Simulation summary

Crystal, Case, Method, Remark, Position of the -1/-2 charge transition level relative to the valence-band maximum of 4H-SiC [eV], Position of the -2/-3 charge transition level relative to the valence-band maximum of 4H-SiC [eV]
Si vacancy near the interface of SiO2 on 4H-SiC(11-20), "4H-SiC side of interface 2, depth 5.3 Å, site with 4 C neighbors", HISS, one site in one model; the same calculation in HSE06 missed its lab check, 2.83, 3.29